DFT results

compound  symmetry  system  method  HSE06 conduction band offset relative to CdTe for the most stable surface [eV]  HSE06 hole injection barrier from CdTe at the lowest-energy surface [eV]  minimum band offset relative to CdTe (HSE06) [eV]
HgCa2Br6(0001)  R-3, no. 148  against: CdTe  band alignment (HSE06, as a correction to r²SCAN+rVV10)  -0.41  2.23  -0.41
vacancy-ordered double perovskite cesium hexabromozirconate(1 1 1)  -  against: CdTe  band alignment (HSE06, as a correction to r²SCAN+rVV10)  1.05  1.22  1.05